Computed values

Se4Sn3 (C2/m) was studied in r2SCAN+rVV10, where its E_form equals -0.42 eV per atom.

La2MoO6 (I-42m) was studied in G0W0 from r2SCAN, where its calculated minimum direct gap minus fundamental gap from G0W0, excluding exciton binding equals 0.24 eV.

Within r2SCAN+U, BaCuO7V2 (Pnma) is found to have a ρ_calc of 4.43 g/cm³ and an E_hull (compound itself excluded from the hull) of -3 meV per atom.

Within DFT (r2SCAN), AuLaO2 (P6_3/mmc) is found to have an E_form of -2.37 eV per atom.

Mg8Mn3O11 (R-3m) was studied in r2SCAN+U, where its compression modulus equals 164 GPa.

Within DFT (r2SCAN), hexagonal YGaO3 (P63cm) is found to have a magnetization M of 0.00 Bohr magnetons per atom.

Within DFT (r2SCAN), Au2Ba5Ir (C2/c) is found to have a volume per atom of 39.5 Å3/atom.

Within r2SCAN+rVV10, STeV (C2/m) is found to have a ρ_calc of 5.37 g/cm³, an E_hull (compound itself excluded from the hull) of 105 meV per atom, an E_coh per atom of 4.31 eV per atom and a density of states at the Fermi level of 0.40 per eV per atom.

InScSe2 (R-3m) was studied in r2SCAN+rVV10, where its E_form equals -1.36 eV per atom.

Within DFT (r2SCAN), the (331) facet of G-phase Al16Ni7Ti6 (nonmagnetic calculation) is found to have a surface formation energy of 2.00 J/m2.

Within DFT (r2SCAN), the (013) facet of Ir5Y6 (Immm) is found to have a surface formation energy of 1.38 J/m2.

Within hybrid DFT (HSE06), Ba3Al2P4 (Pnma) is found to have a calculated bandgap energy of 2.02 eV.

Within DFT (r2SCAN), spinel CdCr2S4 (Fd-3m) is found to have a ρ_calc of 4.21 g/cm³, an E_hull (compound itself excluded from the hull) of -38 meV per atom and an E_coh per atom of 3.85 eV per atom. As measured, it has a density of 4.23 g/cm³ (spinel, experimental density).

BaNb2O3(AsO4)2 (R-3m) was studied in derived from G0W0 from HSE06, where its ΔE_g (G₀W₀ − HSE06) equals 0.97 eV.

Within DFT (r2SCAN), MoV2W (Fm-3m) is found to have a compression modulus of 248 GPa.

Within hybrid DFT (HSE06), cesium hexachloroplumbate(IV) (Fm-3m) is found to have a calculated bandgap energy of 2.43 eV.